ordered InSe0.5S0.5, nanosheet / HSE06@PBE / computed direct gap E_g,dir 2.349 eV
CdZnGe2O6 (R3) / AM05 / average volume per atom 10.7 A^3/atom
RhCo2 (P-6m2) / MACE-MPA-0 (machine-learned potential) / average volume per atom 12.3 A^3/atom
LuPtNiSi2 (I4mm) / MACE-MPA-0 (machine-learned potential) / elastic tensor component C44 59.53 GPa
Sc2Mn2N3Cl3 (P-6m2) / PET-OMat-S (machine-learned potential) / bulk modulus B 52 GPa
YGa2N3 (Immm) / PBEsol (remark: doubtful) / harmonic mean of the directional hole effective masses 0.630 m_e
GeSe2 (P42/mnm) / PBE / DOS within ~0.2 eV of E_F 0.529 states/eV per atom
MgSnO2 (Imma) / PBE+D3(BJ) / average volume per atom 16.4 A^3/atom
delta-WN / SevenNet-l3i5 (machine-learned potential) (remark: without LO-TO splitting) / highest optical phonon frequency at Γ 260 1/cm
NbOI2 (C2) / PBE+D3(BJ) / average volume per atom 26.7 A^3/atom
wolframite-type ScTaO4 (P2/c), -1.5% strain applied along the [001] axis / r²SCAN (remark: doubtful) / harmonic mean of the directional hole effective masses 2.780 m_e
NiO (R-3m), +1% strain applied along the [11-20] axis / PBEsol / lattice constant a 2.923 Å / length of lattice vector c 7.059 Å / D_calc 7.076 g cm⁻³ / mean nearest-neighbour (NN) spacing 2.057 Å / minimum distance from Ni to its nearest neighbors 2.057 Å / first-shell Ni bond distance (max.) 2.064 Å; vs experiment: unstrained NiO (NaCl type, rhombohedrally distorted, R-3m): a = 4.18 Å; unstrained NiO (trigonal, R-3m): density = 6.79 g/cm³ (296 K, X-ray density)
AlBNP (P3m1) / SCAN / formation energy -0.92 eV/atom
TaCrAl10 (P312) / LDA / formation energy -0.14 eV/atom
Na4RuIrO6 (C2), at a pressure of 6 GPa / PBE / magnetic moment per atom 0.25 Bohr magnetons per atom
ordered In0.75Ga0.25P (Pmm2), +3% biaxial strain parallel to (001) / PET-MAD-S 1.6 (machine-learned potential) / total energy per atom referenced to zero strain 11.98 meV per atom / average in-plane normal stress (+ tensile, − compressive) 2.592 GPa
MnFePt6 (Fm-3m) / r²SCAN / magnetic moment per atom 1.20 Bohr magnetons per atom
Sr3AlNbO7 (I4mm) / MACE-MPA-0 (machine-learned potential) / formation energy -3.02 eV/atom
I-AuBr, shear strain of +3.6% between the [001] and [100] directions / LDA (VWN) / computed direct gap E_g,dir 1.583 eV
Na2MnO3 (C2/m) / HSEsol (remark: not the ground state) / computed band-gap energy 3.26 eV
CsAu3Se2 (P-3m1), in the CsAu3S2 lattice / HSE06@PBE / computed band-gap energy 1.95 eV
RuNiSi4 (R-3m) / PET-OMat-S (machine-learned potential) / VRH shear modulus G 31.96 GPa / polycrystalline Young's modulus (Hill) 89.52 GPa / elastic tensor component C11 185.3 GPa / elastic tensor component C12 132.1 GPa / elastic tensor component C13 123.9 GPa / elastic tensor component C33 226.5 GPa
ordered Zr0.5Hf0.5WSi2 (Pm) / PBEsol / D_calc 10.10 g cm⁻³ / mean nearest-neighbour (NN) spacing 2.527 Å / lattice constant a 4.953 Å / unit-cell parameter b 3.977 Å / length of lattice vector c 6.256 Å / β (conventional cell) 90.29 °
ZrNbMn (Imma) / r2SCAN+rVV10 / magnetic moment per atom 0.30 Bohr magnetons per atom
NaF (Fm-3m), in the AgF lattice / PBEsol / Hill-averaged Poisson ratio 0.153 / aggregate compressional wave velocity V_P 4.496 km/s / polycrystalline shear wave velocity 2.877 km/s / θ_D from the mean sound velocity 385.7 K; vs experiment: unstrained NaF (NaCl structure, Fm-3m): transverse speed of sound = 3.323 km/s (polycrystal, derived from elastic constants and density, VRH average); unstrained NaF (cubic, Fm-3m): Poisson's ratio = 0.24 (polycrystal, 293 K), Debye temperature = 492 K (single crystal); unstrained NaF (rock salt, Fm-3m): longitudinal speed of sound = 5.66 km/s (polycrystal)
Co3NiCu3Zn (P-6m2) / MACE-MPA-0 (machine-learned potential) / elastic tensor component C44 45.42 GPa
ordered Hf0.5Ti0.5O2 (Pnc2), +1.2% biaxial strain parallel to (001) / PBEsol / computed direct gap E_g,dir 3.059 eV
Mo2S3Se, sheet, +0.75% uniaxial strain along a shortest lattice vector / PBE / total energy per atom referenced to zero strain 0.566 meV per atom / uniaxial membrane stress (negative in compression) 0.863 N/m
ordered Mg0.5Cd0.5Te (P-4m2), -0.8% strain applied along the [001] axis / PBE (remark: without LO-TO splitting) / highest optical phonon frequency at Γ 246 1/cm
CrB-type NdGa, +1% biaxial strain parallel to (010) / PBE / magnetic moment per atom 1.80 Bohr magnetons per atom
ordered Cd0.5Zn0.5O (Cm) / PBE / average volume per atom 14.6 A^3/atom
BaAg2ZrTe4 (Cmm2) / B3LYP / computed band-gap energy 2.39 eV